Computed values

With WC, we obtain for zinc diphosphide (R3m) (biaxially strained by +1% in the (11-20) plane) an average DOS within approximately ±0.2 eV of the Fermi level of 0.327 states/eV per atom and an average electron speed at the Fermi level of 9.408 10⁵ m/s. With PBEsol+DMFT, we obtain for IrNi12Ga3 (P4/mmm) a largest long-lived d-shell local moment in the paramagnetic state of 0.172 Bohr magnetons, a maximum instantaneous local moment of a d shell of 1.047 Bohr magnetons and a mass enhancement m*/m of 1.625. With M06-HF, we obtain for MgLa2ZrO6 (R-3) (biaxially strained by +1.5% in the (0001) plane) an onset of the high-absorption region (α ≥ 10/μm) of 13.29 eV, a reflectance R at λ = 589 nm of 6.619 %, a RI at 589 nm of 1.693, an imaginary part of the refractive index at 589 nm of 0.000, a RI at 193 nm of 1.763 and an imaginary part of the refractive index at 193 nm of 0.000. Calculations on calcium diiodide (Pnma) with LDA yield a K0 of 21 GPa.